Calculations on MgZnSi2P4 in I-4, no. 82 with hybrid DFT (HSE06) yield a calculated band-gap energy of 2.01 eV.